Calculations on the reaction O-H* + InCl3 → O-InCl2* + HCl (first ligand exchange) on α-cristobalite SiO2(101) with 4.9 single silanols per nm² (1.63 nm² cell) with r2SCAN+rVV10 yield a top of the slab's occupied states referenced to vacuum after the step once any gaseous product has left of -8.12 eV, a slab ε_LUMO referenced to the vacuum level (after the step, any evolved gas removed) of -3.01 eV and a Δμ_⊥ per cell after the step vs. the surface before it (positive outward, any gas product removed) of -0.30 e Å.
Calculations on a slab model of the orthorhombic Pca21 HfO2 (100) surface (free-standing, 6 cation layers) (polar axis c, with 4 H2O taken up on each face per 25 Å² cell) with PBEsol on r2SCAN+rVV10 geometries (remark: the same calculation in r2SCAN+rVV10 missed its lab check) yield a surface formation energy (mean of both faces, relative to the crystal and free H2O at 0 K) of -1.09 J/m² and a reaction energy per H2O taken up by the bare film (negative if exothermic) of -1.074 eV.
Calculations on a vacancy of Ga next to a vacancy of P in zinc-blende GaP in F-43m (charge -3, spin 1/2, about Cs symmetry) with r2SCAN on HSE06 geometries yield a summed spin population Σρ(Ga) of 0.64 electrons and a summed spin population Σρ(P) of 0.36 electrons.
Calculations on thermal ALD of Al3Ti on Al-terminated Al3Ti(110) from TiCpCl3, then AlI3, then H2 (doses: 10 Pa for 2 s then 100 Pa for 10 s then 100 Pa for 10 s, with 5 s purges) with a mean-field microkinetic model on rev-vdW-DF2 (worse than guessing on published processes) (remark: this model missed its lab check; the model has no sink for the precursor's carbon, so any that stays limits growth; no growth of Al3Ti, with solid TiC favoured; that may be false, as this functional puts deposition too far uphill) yield a net growth per cycle (GPC) of Al at 100 °C of 0.00 atoms/nm² and a net growth per cycle (GPC) of Ti at 100 °C of 0.00 atoms/nm².
Calculations on oxygen on the carbon site next to oxygen on the carbon site (OC–OC) in 4H-SiC (4H polytype, charge 0, C1 symmetry, local vibrational mode: the 2nd highest of 2, in a phonon gap) with HSE06 at r2SCAN's lattice (remark: its lab check passed, but had no case like this) yield a ν_harm of 672 cm-1.
Calculations on interstitial O in amorphous InGaZnO4 (at a site where it rests at charge 0 as a peroxide ion, with O bonded to Ga at 1.85 Å, In at 2.28 Å, In at 2.29 Å, and O bonded to Zn at 1.96 Å, In at 2.22 Å) with DFT-HSE06 (remark: a learned potential made the glass; not checked against measurements, and a related check on crystals missed; a single hole may be bound too weakly; one site in one model) yield a transition level ε(0/-) measured down from the CBM of 0.56 eV, a transition level ε(-/2-) measured down from the CBM of 1.46 eV, a transition level ε(0/-) measured from the VBM of 1.92 eV and a transition level ε(-/2-) measured from the VBM of 1.01 eV.
Calculations on Si substituting for Co at the coincidence interface of B20 CoSi(001) with O-terminated α-quartz SiO2(0001) (most stable site, one antisite atom per 1.54 nm², matched at 8:7 surface cells, rotated by 0°, SiO2 strained by 2.9% and 1.8%) with DFT-r2SCAN (remark: an idealized interface, with no sites tried inside the SiO2; the partner has distorted; the host has moments that may be an artifact; the interface was relaxed in a higher electronic state) yield a nearest-neighbour Si-Co distance of the antisite atom of 2.21 Å, a shortest Si-Si bond length at the antisite atom of 2.56 Å, a net Bader charge of the antisite Si of 0.36 e and a volume of the Voronoi polyhedron around the Si antisite atom of 12.2 Å³.
Calculations on LuNi2Ge2 in I4/mmm with RPBE (remark: not checked against measurements) yield a ballistic-limit conductance per cross-sectional area, current crossing the (001) plane of 0.753 ×10¹⁵ S/m², a ballistic-limit conductance per cross-sectional area, current crossing the (100) plane of 0.619 ×10¹⁵ S/m², a ballistic-limit conductance per cross-sectional area, current crossing the (110) plane of 0.601 ×10¹⁵ S/m², a ballistic-limit conductance per cross-sectional area, current crossing the (101) plane of 0.661 ×10¹⁵ S/m², a ballistic-limit conductance per cross-sectional area, current crossing the (111) plane of 0.625 ×10¹⁵ S/m² and a ⟨G/A⟩ in the ballistic limit, averaged over all plane normals of 0.678 ×10¹⁵ S/m².
With ωB97X-D3(BJ), we obtain for gaseous GaCl2(SMe)⁺ (doublet, cation of: dichloro(methanethiolato)gallium) a Ga–Cl distance (center to ligand) of 2.066 Å, a d(Ga–S) of 2.354 Å, a ∠Cl–Ga–Cl of 138 ° and an angle Cl-Ga-S of 111 °.
With DFT-r2SCAN, we obtain for an O atom (bonded to 2 In and 1 Zn; 3.14 Å from the defect) at an O vacancy holding two H (charge +2; as one H on metal and a hydroxyl; the missing O was bonded to 3 In; nearest metals In at 2.1 Å, In at 2.2 Å, In at 2.9 Å, Zn at 3.5 Å and In at 3.6 Å) in amorphous InZnO_x (In/Zn = 1/5) (remark: such values missed their lab check; a learned potential made the glass) a ¹⁷O quadrupolar coupling constant C_Q of 5.29 MHz and an EFG asymmetry parameter η of 0.17.
With r2SCAN+rVV10, we obtain for the reaction SiH3* → SiH2* + H* (decomposition of an adsorbed fragment; the group's H moves to a surface Si atom that is three or more bonds from its site, and its Si atom bonds to a surface Ge atom that is two bonds from its site) at the two atoms of one dimer (Si-SiH3 and Si-H) on otherwise clean Si0.5Ge0.5(001)-(2×1) strained to the Si lattice constant (−2.0%) (2.36 nm² cell) (remark: a state with two lone dangling bonds may have a lower, spin-polarized form; one random arrangement of the alloy; the reference surface relaxed to a lower form) an interatomic distance of the newly created H-Si bond in the reaction product of 1.49 Å and an interatomic distance of the newly created Si-Ge bond in the reaction product of 2.46 Å.
With transition-state theory on r2SCAN+rVV10, we obtain for the reaction phenol → OPh* + H* (by O-H scission) on clean (0001) surface of ruthenium (1.01 nm² cell, gas at 10 Pa) (remark: this method missed its lab check on sticking probabilities) an Arrhenius activation energy for reaction from the adsorbed state (250 °C) of 0.25 eV, a log10 of the prefactor of the reaction from the adsorbed state in s⁻¹ at 250 °C of 12.8, a log10(k/s⁻¹) from the adsorbed state at 250 °C of 10.4, a decadic logarithm of the reverse reaction rate constant, k in s⁻¹, at 250 °C of 1.7 and a log10 of the reaction probability at 250 °C of 0.0.